Simulation summary

Formula & Space group & Case & Method & Remark & Formation energy [eV] \\
\hline
PbTa2K3O9 & P-3m1 & neutral V_{O} (next to 2 Ta), 30-atom cell, from the pure elements & r²SCAN & - & 0.20 \\
HgBa2PSb & P-1 & neutral V_{Hg}, 30-atom cell, from the pure elements & LDA & doubtful: it includes the strain energy of another functional's geometry & 1.47 \\
Al6PtY2Ge4 & R-3m & neutral V_{Pt}, 52-atom cell, from the pure elements & PET-OMat-S (machine-learned potential) & - & 4.23 \\
BiSn4La3 & I4/mcm & neutral V_{La} (8-fold site), 32-atom cell, from the pure elements & HSE06 & doubtful: it includes the strain energy of another functional's geometry & 2.64 \\